According to r2SCAN+rVV10 on r2SCAN geometries, brittle cleavage on a (111) plane containing an interstitial hydrogen layer in Ir in Fm$\bar{3}$m (7.82 H per nm² or 1 per 2 primitive cells of the plane, neutral cell, cut between atomic planes 2.22 Å apart) (remark: not checked against measurements) has a relaxed W$_{sep}$ (total for the two surfaces) of 3.88 J/m2.